When ZrSeTe in P2$_{1}$/m is calculated with HSE06+D3(BJ) (remark: doubtful), the computed direct band gap is 0.460 eV. When a (001) slab of Cd$_{3}$O$_{2}$Cl$_{2}$ in P2$_{1}$/c (t$_{film}$ = 8.9 Å) is calculated with HSE, the computed direct band gap is 3.120 eV. When K$_{2}$CaSn$_{2}$S$_{4}$ in C2/m is calculated with HSE, the computed direct band gap is 1.716 eV. We ran HISS on a (100) slab of Ga$_{2}$AlN$_{2}$P in Imm2 (t$_{film}$ = 8.5 Å) and found that its computed direct band gap is 3.135 eV. When a (110) slab of ordered Sn$_{0.4}$Ge$_{0.2}$Si$_{0.4}$ in C2/m (8.2-Å-thick slab passivated with hydrogen) is calculated with GGA-PBEsol, the computed direct band gap is 1.466 eV. We ran mBEEF on a (010) slab of ordered Mg$_{0.2}$Zn$_{0.8}$Se$_{0.8}$Te$_{0.2}$ in Cm (t$_{film}$ = 8.2 Å) and found that its computed direct band gap is 2.594 eV. When Ag$_{2}$ZnSiS$_{4}$ in Pmn2$_{1}$ is calculated with HSE, the computed direct band gap is 2.510 eV. As measured, Ag2ZnSiS4 (monoclinic, Pc) has a band gap of 3.28 eV (direct). We ran HSE on a (11-20) slab of KBiSTe in R3m (t$_{film}$ = 4.3 Å) and found that its computed direct band gap is 2.745 eV. When Al$_{2}$Ge$_{2}$O$_{7}$ in P2$_{1}$/c is calculated with HSE, the computed direct band gap is 5.418 eV. We ran LDA on a (010) slab of MgSbSe$_{2}$I in C2/m (t$_{film}$ = 8.1 Å) and found that its computed direct band gap is 1.522 eV. When CdAlCl$_{4}$ in P-1 is calculated with r2SCAN+rVV10, the computed direct band gap is 3.508 eV. We ran GGA-PBEsol on a (11-20) slab of ordered AlP$_{0.5}$As$_{0.5}$ in R-3m (t$_{film}$ = 3.6 Å) (remark: doubtful: the gap is so narrow that the bands may be crossed or inverted) and found that its computed direct band gap is 0.228 eV. We ran BEEF-vdW on the (11-20) surface of YAlCO in P63mc (6.9 Å film) and found that its computed direct band gap is 1.311 eV. When a (11-20) slab of NaF$_{3}$ in R-3m (t$_{film}$ = 3.7 Å) is calculated with HSE, the computed direct band gap is 4.833 eV. We ran HSE on the (010) surface of Sn2Te5 in C2/m (8.6 Å film) and found that its computed direct band gap is 1.256 eV. We ran HSE12s on a slab cut parallel to the (001) plane of ordered Cd$_{0.5}$Hg$_{0.5}$Te (with a thickness of about 12 Å, orientation given in the ordered crystal's own axes) and found that its computed direct band gap is 1.503 eV. When a slab cut parallel to the (101) plane of Sr$_{2}$Sb$_{2}$Te (about 12 Å thick, orientation given in the ordered crystal's axes, with arsenic in place of the outermost antimony) is calculated with HSEsol+SOC (remark: doubtful: the gap is so narrow that the bands may be crossed or inverted), the computed direct band gap is 0.019 eV. When NaYSSe in R3m is calculated with HISS, the computed direct band gap is 4.242 eV and the harmonic average of the effective mass of holes over crystal directions is 0.554 mₑ. When AgBaBiS3 in P21/m, No. 11 is calculated with HSE12, the computed direct band gap is 2.178 eV. We ran HISS on BaCuAs in I4$_{1}$md and found that its computed direct band gap is 0.997 eV. When BaPdO$_{3}$ in C2/m is calculated with HISS, the computed direct band gap is 4.325 eV. We ran HSE06+D3(BJ) on a 2D slab of ScTaO$_{4}$ (scandium tantalate) in P2/m (number of layers: 3) and found that its computed direct band gap is 5.105 eV. When a (010) slab of BiInSe$_{3}$ in Pnma (t$_{film}$ = 4.1 Å) is calculated with HSE12s, the computed direct band gap is 2.468 eV. When MgHfPt$_{2}$Sb$_{2}$ in I-42d is calculated with HSE, the computed direct band gap is 0.173 eV.